DFT results

Formula  Case  Method  Remark  Classical activation energy for electron capture at charge +3, from the CC diagram [eV]
baddeleyite-type HfO<sub>2</sub>  As<sub>O</sub> center, at the O site with 4 Hf neighbors (average distance 2.20 Å), spin moment 0 μB in the +3 charge state and 1 μB in the +2 charge state, with the +2 charge state in a metastable structure  HISS  it has rearranged away from the named sites; one charge is never the lowest (negative U); from an extrapolated curve; such barriers missed their lab check, and real ones can be far lower  0.08